DFT results

| crystal | symmetry | case | method | remark | result | experiment |
|---|---|---|---|---|---|---|
| MgBe5NiO8 | Immm | - | MACE-MPA-0+D3(BJ) (machine-learned potential) | doubtful: it relaxed to a cell whose proportions differ from the given one's by over 8% | maximum zone-centre phonon frequency ω_max of the modelled cell 700.3 cm^-1; enthalpy of mixing ΔH_mix from the Fm-3m end members Mg6NiO8 and Be6NiO8 50.65 meV/atom | - |
| ordered HfS0.4Se1.2Te0.4 | P3m1 | neutral missing Te atom (site 2 of 2), periodic cell with 45 atoms | r2SCAN+D3(BJ) | - | avg. 1NN radial relaxation around the defect (+ outward, − inward) 0.269 Å; largest displacement of a host atom 0.315 Å | - |
| ZnRu2W | Fm-3m | - | r2SCAN+SOC | - | electronic density of states near the Fermi level (within about 0.2 eV) 0.128 states/eV per atom | - |
| Fe7B3 | P63mc | neutral B-on-Fe antisite (site 1 of 3), 40-atom cell | r²SCAN | - | electronic density of states near the Fermi level (within about 0.4 eV) 0.460 states/eV per atom; spin polarization ratio near the Fermi energy -36.50 %; total magnetic moment per cell 61.87 μ_B; largest single-site spin moment (m_max) 2.631 μ_B | - |
| CmO2 | Fm-3m | O-site F, substituted fraction x = 1/16 | PBEsol | - | total magnetic moment per cell 49 μ_B; largest single-site spin moment (m_max) 5.783 μ_B | - |
| TlNa4I5 | Immm | - | PBEsol+D3 | doubtful | effective mass of electrons 0.37 m0 | - |
| TiV2WSi2 | Pm | - | PBEsol+DMFT | - | largest persistent d-electron local moment in the paramagnet 0.289 μ_B; largest equal-time local magnetic moment of any d shell 1.887 μ_B; quasiparticle mass enhancement 1.201 | - |
| Cs2SiH6 | P-3m1 | (11-20) face, t_film = 11.5 Å | HISS+SOC | - | ionization potential (IP) 4.71 eV | - |
| Co4Ir5 | I4/mmm | - | r²SCAN | not the ground state | a-axis lattice constant 7.847 Å; lattice constant c 3.779 Å | - |
| Ga2PdIr2FeTi2 | P-4m2 | - | v2-sregTM | - | electronic density of states near the Fermi level (within about 0.4 eV) 0.419 states/eV per atom | - |
| LiNbO3-type ZnSnO3 | R3c | Mg substituting for Zn, 1 in 8 | GW (G0W0@HSE06) | - | theoretical largest E_g near the Fermi energy 3.818 eV; theoretical highest occupied to lowest unoccupied eigenvalue gap 3.818 eV | undoped ZnSnO3 (R3c): band gap 3.4 eV |
| Au3RbSi | R3 | Si-site Ge, substituted fraction x = 1/7 | BLYP+D3 | doubtful: it includes the strain energy of another functional's geometry | energy of substitution 0.35 eV | - |
| Sn4Ir6La | P-6m2 | neutral missing Sn atom (9-fold site), periodic cell with 33 atoms | HSE06 | - | electronic density of states near the Fermi level (within about 0.4 eV) 0.444 states/eV per atom | - |
| Nb2TaAs | I-4 | - | BEEF-vdW | - | electronic density of states near the Fermi level (within about 0.4 eV) 0.689 states/eV per atom | - |
| MoGeO2 | R-3m | (11-20) face, t_film = 5.6 Å | BLYP | doubtful: it includes the strain energy of another functional's geometry | γ_surf 0.55 J m-2 | - |
| BaTiV2O8 | C2/m | (110) surface, 4.7 Å film | HISS+SOC | - | theoretical smallest valence-to-conduction band gap at the same k-point 4.874 eV | - |